First-principles data

We ran r²SCAN on hexagonal Ti4Mn3Fe3Ni2 in P-6m2 and found that its shear modulus μ is 79 GPa and its Young's modulus (Y) is 194 GPa.

When tetragonal PtCu (100) in P4/mmm is calculated with r²SCAN, the E_vac − E_F is 4.99 eV.